First-principles data

## C₄NZr₅ (R3̄m)
DFT-r2SCAN results
average Zr Bader charge: 2.02 e
average C Bader charge: -2.06 e
average N Bader charge: -1.88 e